DFT results

1. CdZnS2 (space group P-4m2), -2.4% biaxial strain in the (001) plane: PET-OMAD-S+D3(BJ) (machine-learned potential) total energy per atom referenced to zero strain 5.164 meV/atom, average in-plane stress (σ_xx + σ_yy)/2 (tensile > 0) -1.664 GPa
2. HfRu (space group Pm-3m), on the lattice of TiRu: r2SCAN meta-GGA density of states within about 0.2 eV of the Fermi energy 0.201 states/eV per atom, Fermi-surface average of v_F 8.988 10⁵ m/s, ħω_p (directional average) 5.801 eV, orientation-averaged ρλ product 14.24 10⁻¹⁶ Ω m²
3. FeSeS (space group P2_12_12), 2 + 2 superlattice: RPBE calculated VBM–CBM gap 0.55 eV
4. NaLi2Sb (space group Fm-3m): GGA-PBEsol lattice parameter a 6.777 Å, mass density 3.385 g/cm^3, average nearest-neighbor distance 2.935 Å, shortest bond length from Sb to its first coordination sphere 2.935 Å, longest center-to-vertex distance in the Sb coordination polyhedron 2.935 Å